First-principles data

When the insertion ZnCl₂(g) + SiCl₂(g) → Zn(SiCl₃)Cl(g) is calculated with ωB97M-V//ωB97X-D3(BJ), the enthalpy change of the reaction at 298 K is -135.8 kJ mol⁻¹, the ΔG of reaction at 100 °C and 1 bar is -76.8 kJ mol⁻¹, the ΔG of reaction at 200 °C and 1 bar is -60.4 kJ mol⁻¹, the ΔG of reaction at 300 °C and 1 bar is -44.1 kJ mol⁻¹ and the ΔG of reaction at 400 °C and 1 bar is -27.7 kJ mol⁻¹.
We ran r2SCAN + T-matrix on Fe on B's site in cubic BAs in F-43m (neutral, 1 unpaired electron) (remark: not checked against measurements; leaves out scattering by the defect's spin or reorientation; rough, as its spin state depends on the k-points) and found that its frequency of resonant phonon scattering is 1.7 THz.
We ran collision-limit rate theory on ωB97M-V//ωB97X-D3(BJ) on the ligand-exchange pathway from ZrCl₄ + Al(C₂H₅)₃ to Zr(C₂H₅)Cl₃ + Al(C₂H₅)₂Cl in the gas phase (remark: not checked against measurements; no saddle was found, and the real rate may be far lower) and found that its upper bound on log10 k_HPL at 100 °C (k in cm³/molecule/s) is -9.6, its upper bound on log10 k_HPL at 200 °C (k in cm³/molecule/s) is -9.6, its upper bound on log10 k_HPL at 300 °C (k in cm³/molecule/s) is -9.5 and its upper bound on log10 k_HPL at 400 °C (k in cm³/molecule/s) is -9.5.
We ran RPBE//rev-vdW-DF2 on the reaction Rh(acac)* + H* → Rh* + Hacac* on Si-terminated MnP-type RhSi(011) (axes b < a < c) (Hacac: acetylacetone (enol), acac: acetylacetonate) (remark: the saddle is only one stage's, and another may be higher; the barrier may be far too high, as the path may not begin at the reactant's lowest pose; DFT didn't follow the whole path) and found that its E_act vs. separately adsorbed reactants is 1.54 eV.
When polar orthorhombic (Pca21) HfO₂ with Ni on 6.25% of the cation sites and compensating vacancies on 3.12% of the O sites (zero stress, one Hf₃₀Ni₂O₆₂ SQS supercell, coherent switching, oxygen moving across the cation planes, Pbcm pathway) is calculated with r²SCAN (remark: the same calculation in r2SCAN+rVV10 missed its lab check; real films switch at far lower fields), the Ec (intrinsic, max. path slope, forward) is 29.1 MV/cm and the backward intrinsic coercive field (maximum-slope estimate from the switching path) is 17.2 MV/cm.
We ran r2SCAN+rVV10 on a 4-atom Zn cluster on bare Ti-terminated TiN(111) (adsorbed without reacting with the surface) (remark: this method missed its lab check; a larger cell may hold a lower, longer shape; the slab's magnetism may be an artefact) and found that its energy of the heaped or upright form less the flat-lying form is 1.02 eV.
When the reaction Zn-O + H2O → Zn-OH + H-O of one molecule with one Zn-O bond in amorphous-phase Zn₂SiO₄ (one 1.93 Å bond, chosen for its low-lying saddle point, between the attacked Zn (bonded to 4 O) and the leaving O (bonded to 1 Si and 2 Zn, at 107° and 117° to the bond)) is calculated with r2SCAN+rVV10 (remark: this method missed its lab check on reaction energies; a learned potential made the glass; other bonds change too; the search is unsure in glasses with a metal; the attacked bond doesn't fully break), the energy of reaction from the separated gas molecule and glass, negative when energetically favored is -1.02 eV.
We ran r2SCAN+rVV10 on an unsupported 6-cation-layer HfO₂ (001) slab cleaved from the tetragonal P42/nmc phase (indices based on a 3.6 × 3.6 × 5.2 Å unit cell, 2×1 in-plane supercell, no adsorbates) (remark: not checked against measurements) and found that its parent-crystal ΔE vs. bulk monoclinic (P21/c) is 127.8 meV per cation.
When a wurtzite Al₀.₆₇Sc₀.₃₃N(0001) thin-film capacitor with its top and bottom Al(111) electrodes shorted together (8 cation planes thick, ordered alloy with zigzag chains of the rarer cation, fcc Al strained to fit the film, abrupt single-domain model, with 1/3 N removed and 1/3 O added for each outermost cation at its top interface, polarized toward the top interface) is calculated with TASK on r2SCAN+rVV10 geometries (remark: not checked against measurements; an electrode reconstructed; an electrode reconstructed in the reference capacitor), the change in conduction band offset at the top electrode relative to the stoichiometric interface is -0.77 eV.
We ran r2SCAN+rVV10 on GaCl3 adsorbed on bare Rh(111) (coverage 1.01 per nm², intact) (remark: at best metastable, as a reacted form is lower in r2SCAN+rVV10) and found that its d_min(Cl_ads-Rh_surf) is 2.40 Å, its d_min(Ga_ads-Rh_surf) is 2.38 Å and its largest change in d(Ga–Cl) from the free to the adsorbed molecule is 0.275 Å.
We ran ωB97X-D3(BJ) on gaseous WO2(NEtMe)2⁻ (doublet, anion of: bis(ethylmethylamido)dioxotungsten) and found that its Hirshfeld atomic charge of W is 0.60 e, its partial charge per O atom (Hirshfeld) is -0.49 e, its Hirshfeld charge on each ethylmethylamido ligand is -0.31 e, its Hirshfeld spin population ρ_spin(W) is 0.75, its integrated spin density on each O atom (Hirshfeld partitioning) is 0.03 and its Hirshfeld spin population on each ethylmethylamido ligand is 0.1.
When the reaction [C2H3O2]* + Ru(EtCp)(dmpd) → dmpd* + [C2H3O2]Ru(EtCp)* (Ru(EtCp)(dmpd) = (2,4-dimethylpentadienyl)(ethylcyclopentadienyl)ruthenium) at a full inhibitor layer of acetic acid (bound by AcOH + OH* → C2H3O2* + H2O; 3.4 per nm²) on amorphous SiO2 with 4.1 OH per nm² (1.45 nm² cell) is calculated with ωB97M-V//r2SCAN+rVV10 (remark: not checked against measurements; a higher saddle may lie on the way; crowded by its periodic images; from a constrained structure, not a true saddle; one patch of a glass that a learned potential made; the slab has a lower form), the activation barrier from the adsorbed state is 3.02 eV.
We ran CCSD(T)//ωB97X-D3(BJ) on the gas-phase dissociative ionization e⁻ + TaO2Cl → TaO2 + Cl⁺ + 2 e⁻ (remark: not checked against measurements) and found that its thermodynamic threshold (T = 0 K) is 17.44 eV.
We ran PBEsol on a (111) superlattice of perovskite SrTiO3 and LaScO3 (2 and 2 cation planes in turn, stress-free, space group P1, pseudocubic axes a ≤ b ≤ c) (remark: not checked against measurements) and found that its unit-cell dimension a is 3.955 Å, its length of lattice vector b is 3.963 Å, its c-axis length is 3.966 Å, its volume per formula unit is 62.17 Å3, its mean interoctahedral B–X–B bond angle is 156.8 deg and its largest departure of a unit-cell angle from 90° is 0.1 deg.
We ran PBEsol + non-self-consistent spin-orbit coupling on rescaled r2SCAN geometries on an unsupported (0001) film with a thickness of 0.8 nm, made of MoP (molybdenum phosphide) in P6̄m2, No. 187 (5 atomic layers, Mo-terminated on both sides, ordered N adlayer of 5.5 atoms/nm² on the top surface, T = 300 K, transport along [11̄00]) (remark: not checked against measurements; for the clean film: functionals differ widely on its moments) and found that its ballistic conductance normalised by that of the bare film for the same transport direction is 0.475.
When an O atom (bonded to 3 Hf at 2.06 to 2.07 Å; 2.4 Å from the defect's centre; 3.9 Å into the amorphous HfO2 from the electrode's outer plane) at an O vacancy (1.8 Å into the amorphous HfO2 from the electrode's outer plane) in a stack of a-HfO₂ between two Ti₃AlC(001) contacts is calculated with LAK ΔSCF on r2SCAN geometries (remark: atoms' shifts narrowly missed their lab check; one small model of the interface; the stack's own moments are left out; the oxide's binding energies are probably too high), the O 1s CEBE (zero at EF, scale calibrated to one measured line) is 530.82 eV.
When the gas-phase dissociation HfCl3(SMe)⁻ → HfCl2(SMe) + Cl⁻ is calculated with ωB97M-V//ωB97X-D3(BJ) (remark: not checked against measurements), the dissociation energy D_0 is 2.79 eV.
We ran RPBE + defect scattering theory on Os on Ru's site in Ru in P63/mmc (remark: spin-orbit coupling would change it) and found that its Tr(Δρ0)/(3c) (c → 0) is 0.117 μΩ cm per at.%.
We ran ωB97M-V//ωB97X-D3(BJ) on the ligand-exchange pathway from Al(CH₃)₂Cl + AlH(CH₃)₂ to AlH(CH₃)Cl + Al(CH₃)₃ in the gas phase (remark: not checked against measurements) and found that its enthalpy change of the reaction at 298 K is 4.6 kJ mol⁻¹, its ΔG of reaction at 100 °C and 1 bar is 6.7 kJ mol⁻¹, its ΔG of reaction at 200 °C and 1 bar is 7.3 kJ mol⁻¹, its ΔG of reaction at 300 °C and 1 bar is 7.8 kJ mol⁻¹ and its ΔG of reaction at 400 °C and 1 bar is 8.3 kJ mol⁻¹.
When an As atom occupying an Al lattice site (As_Al) in alpha-Al₂O₃ (charge -3, spin 1/2, about C1 symmetry, nucleus: Al with 6 O at 1.85 to 2.02 Å, 2.67 Å from the atom with the most spin) is calculated with r2SCAN on HSE06 geometries (remark: this charge is never the stable one; the sign means little, as η is near 1), the quadrupole coupling constant CQ(²⁷Al) is 3.44 MHz.
We ran r2SCAN+rVV10 on a free-standing fluorite (Fm-3m) CeO₂(100) slab with 6 cation layers (2 H₂O(ads) per side per cell, cell area 29 Å²) (remark: not checked against measurements; sensitive to the arrangement of H; the k-mesh can miss a band edge) and found that its χ (bulk CBM, two-surface average) is 4.10 eV.
When interstitial Mn in diamond cubic Si in Fd-3m (charge +1, spin 2, about C3v symmetry, nucleus: Mn with 10 Si at 2.40 to 2.78 Å, part of the defect and with the most spin) is calculated with r2SCAN on HSE06 geometries, the atomic spin population (Voronoi partitioning) is 3.508 electrons.
When Cu3Au-type PdCu₃ (no grain boundaries, completely diffuse surface scattering, orientation average) is calculated with PBEsol + a Boltzmann size-effect model (remark: not checked against measurements; its bulk resistivity comes from a calculation that missed its lab check), the square-wire resistivity at 295 K and 5 nm linewidth is 18.7 μΩ-cm, the square-wire resistivity at 295 K and 10 nm linewidth is 10.8 μΩ-cm, the square-wire resistivity at 295 K and 20 nm linewidth is 6.70 μΩ-cm and the square-wire resistivity at 295 K and 50 nm linewidth is 4.20 μΩ-cm.
When a single gas-phase pair of neutral O and Ru atoms (most stable electronic state found, E = 0 for the dissociated atoms) is calculated with scalar-relativistic CCSD(T) (remark: not checked against measurements), the interaction energy ΔE_int at 0.3 Å is 2740.6 eV, the interaction energy ΔE_int at 0.35 Å is 1860.7 eV, the interaction energy ΔE_int at 0.4 Å is 1313.6 eV, the interaction energy ΔE_int at 0.45 Å is 956.9 eV, the interaction energy ΔE_int at 0.5 Å is 709.2 eV and the interaction energy ΔE_int at 0.6 Å is 386.4 eV.